bixbyite indium(III) oxide, F-vacancy pair (F$_{O}$–V$_{In}$) / r2SCAN (remark: the host may rearrange around F_O–v_In(+1)) / metastable charge-state transition level (+/0) referenced to the VBM: 1.06 eV
wurtzite gallium nitride, O-Si pair (O$_{N}$–Si$_{Ga}$) / HSE06 / charge-state transition level (2+/0) referenced to the VBM: 3.16 eV / charge-state transition level (2+/0) under the CBM: 0.04 eV
TiSi$_2$O$_6$ in C2/c, No. 15, F-for-O substitution (F$_{O}$), 8f (0.14, 0.24, 0.22) / r²SCAN with HSE06 band edges (remark: further charges may be stable) / charge-state transition level (+/0) referenced to the VBM: 3.97 eV / charge-state transition level (+/0) under the CBM: 1.24 eV
ZnBeS2 in Pna21, (010) surface, ending in S over ZnBe, from the bulk band edges / r2SCAN / electron affinity χ: 2.42 eV
Mg$_2$Ir$_5$GaB$_2$ (magnesium iridium gallium boride) in P4/mbm, No. 127, (210) surface plane, Ir$_2$B$_2$ termination above Ir and, on the other side, Mg termination above Mg and Ir$_3$Ga / r2SCAN / surface energy γ̄ (mean of top and bottom surfaces): 2.19 J m⁻² / mean tensile surface stress averaged over in-plane directions: 1.6 N/m
intermetallic Zr$_6$Ru$_7$Al$_{16}$ in Fm$\bar{3}$m, No. 225, (111) surface plane, a half layer of Zr termination above 3 Al / r2SCAN / surface energy γ̄ (mean of top and bottom surfaces): 2.00 J m⁻² / mean tensile surface stress averaged over in-plane directions: 1.3 N/m
CoBO$_3$ in R$\bar{3}$c, No. 167, O self-interstitial (O$_{i}$), chemical potential limit: equilibrium with host decomposition phases / r²SCAN with HSE06 band edges (remark: further charges may be stable) / formation energy at the VBM for charge state 0: 4.47 eV / formation energy at the VBM for charge state -2: 11.14 eV
barium antimonate in P$\bar{3}$1m, No. 162, Si-for-Sb substitution (Si$_{Sb}$) / HSE06 / charge-state transition level (0/-) referenced to the VBM: 1.71 eV / charge-state transition level (0/-) under the CBM: 3.12 eV
wurtzite aluminum nitride, Zn hopping between interstitial positions, q = +2 / HSE06 / migration energy barrier E$_m$ parallel to the (0 0 1) plane: 0.84 eV
h-BN in P63/mmc, Al on B's site next to a vacancy of N / HSE06 (remark: Al_B–v_N(-1) has rearranged away from the named sites) / charge-state transition level (0/-) referenced to the VBM: 3.98 eV / charge-state transition level (0/-) under the CBM: 1.58 eV
BaZnTe2O7 in Ama2, No. 40 / r²SCAN with HSE06 band edges / p-type limit of E$_F$ − E$_V$: 1.16 eV
intermetallic HfMn$_2$ in P6$_3$/mmc, No. 194, (10$\bar{1}$1) surface plane, HfMn termination above Mn and, on the other side, Hf termination above 2 Mn / r2SCAN / surface energy γ̄ (mean of top and bottom surfaces): 2.29 J m⁻² / mean tensile surface stress averaged over in-plane directions: 0.4 N/m